Formula, Space group, Case, Functional, Remark, Result
amorphous InGaZnO_x (In/Ga/Zn molar ratio 5/1/6), -, "O atom (bonded to 1 In, 1 Ga and 1 Zn; 2.88 Å from the defect) at an O vacancy holding two H (charge +2; as one H on metal and a hydroxyl; the missing O was bonded to 4 Zn; nearest metals Zn at 1.9 Å, Zn at 1.9 Å, Zn at 2.0 Å, Zn at 2.0 Å and Ga at 3.6 Å)", HSE06 on r2SCAN geometries, such values missed their lab check; a learned potential made the glass, electric quadrupole coupling constant C_Q of the O-17 nucleus 4.46 MHz
pre-reaction complex of the gas-phase ligand exchange Ti(C2H5)Cl3 + Zn(C2H5)2 → Ti(C2H5)2Cl2 + Zn(C2H5)Cl, -, multiplicity = 1, ωB97X-D3(BJ), -, distance between the Zn and Cl atoms that become bonded in the reaction 2.61 Å; Mayer bond order of the Zn–Cl bond formed in the reaction 0.25
non-crystalline In-Zn oxide of metal composition In:Zn = 5:1, -, "O atom (neighbours Zn at 1.93 Å (which has 4 O), In at 2.07 Å (6 O), In at 2.10 Å (5 O)), defect-free, melt-quenched sample 6, broadened by 1 eV, energy scale aligned to the experimental peak of ZnO", r2SCAN with a full core hole, not checked against measurements; a learned potential made the glass, "σ_peak (O K-edge absorption, 1st of 4 peaks) 0.92 Mb; σ_abs at O K-edge peak 2 of 4 0.67 Mb; oxygen K-edge X-ray absorption cross section at peak 3 of 4 0.62 Mb; σ_peak (O K-edge, peak 4 of 4) 0.37 Mb"
(100) surface of Si0.5Ge0.5 in the 2×1 reconstruction with one H at each end of every dimer, -, "etch step (*Si)Si(OH)3 + H2O(g) → *SiH + Si(OH)4(g) (H2O breaking the last Si-Si back bond; once the site has reacted with 2 H2O), Si–O = 1.63/1.64/1.64 Å and Si–Si = 2.35 Å at the reacting Si before scission of its 2.35 Å bond, 1.22 nm² supercell", r2SCAN+rVV10, one random arrangement of the alloy, Si-O distance at the transition state (a bond that the reaction forms) 1.83 Å; Si-H distance at the transition state (a bond that the reaction forms) 2.96 Å; oxygen–hydrogen separation in the transition state for the bond that breaks 1.00 Å; TS bond distance of the Si–Si bond cleaved in the reaction 3.01 Å
As on the Si site at the tetragonal MoSi2(110)/TiN(001) coincidence interface, -, "one solute atom per 1.06 nm², with TiN strained 2.7% and -3.8% to fit a 6:12 surface-cell match at 1.7° rotation", r2SCAN meta-GGA, "not checked against measurements; an idealized interface, with no sites tried inside the TiN", energy to move a solute from a substitutional site in bulk MoSi2 to the MoSi2 fracture surface (negative if bound) -0.87 eV
HfSiO4, I41/amd, "vanadium (V, which isn't a vacancy) on Hf's site, charge -1, spin 1, about Cs symmetry, nucleus: O with 1 Si at 1.59 Å and 1 Hf at 2.00 Å, 2.7 Å from the atom with the most spin", r2SCAN on HSE06 geometries, -, ¹⁷O quadrupole coupling constant -3.33 MHz; spin density integrated over the atom's Voronoi cell 0.023 electrons
"a-SiC:H (42 at.% H, Si40C44H60)", -, "reaction Si-Si + CH3OH → Si-OCH3 + H-Si of one molecule with one Si-Si bond, attack on Si bonded to 3 C and 1 Si at one representative 2.38 Å bond, displacing Si bonded to 3 C and 1 Si at 97°, 109° and 115° to the breaking bond", PBE0-D3(BJ) on r2SCAN+rVV10 geometries, "barely checked against measurements; the glass is a bond-switching model; other bonds change too; probably about 0.2 eV too low, to judge by coupled cluster on molecules", reaction barrier measured from the free molecule and the empty glass 2.65 eV; barrier height from the molecule's lowest-energy configuration adjacent to the bond 3.29 eV
AlN, -, "nickel atom occupying an aluminum lattice site, charge -1, spin 1, about Cs symmetry, nucleus: N with 3 Al at 1.85 Å and 1 Ni at 2.03 Å, 2.03 Å from the atom with the most spin", HSE06 hybrid DFT, -, nitrogen-14 hyperfine interaction tensor eigenvalue closest to zero 5.29 MHz; ¹⁴N principal hyperfine coupling constant (middle by magnitude) 5.74 MHz; largest-magnitude principal value of the ¹⁴N hyperfine tensor 11.0 MHz; core contribution to A_iso(¹⁴N) -1.38 MHz